Calculated properties

Within r2SCAN, of the electrons alone, at long wavelengths, triclinic RbB2F7 (P1) is found to have a birefringence of 0.012 and a refractive index of 1.355. Within r2SCAN, tetragonal Mn2KAsS (I4mm) is found to have a hole mass in the heaviest direction of 40.25 mₑ, a holes' distance to the next band at their edge of 0.86 eV, an electrons' least distance to the next band, among the states near their edge of 0.04 eV and a holes' least distance to the next band, among the states near their edge of 0.58 eV.